[PBEsol+U] AgRhF5 (space group C2/c, no. 15): static relative permittivity = 6.8
[r²SCAN] Sr2Mg(BO3)2 (space group C2/m, no. 12), temperature: 600 K: phonon thermal conductivity in the a direction inside one 100 nm grain = 2.3 W/(m·K), b-axis lattice thermal conductivity of a single 100 nm grain = 2.4 W/(m·K), phonon thermal conductivity in the c direction inside one 100 nm grain = 1.8 W/(m·K)